formula; space group; system; functional; Pt s contribution to the DOS at the Fermi level of the freestanding layer [%]; Pt d contribution to the monolayer DOS at the Fermi level [%]; Te s contribution to the DOS at the Fermi level of the freestanding layer [%]; monolayer Te(p) PDOS fraction at EF [%]
PtTe; R-3m; orbitals: Pt Te; r2SCAN+rVV10; 2; 27; 1; 65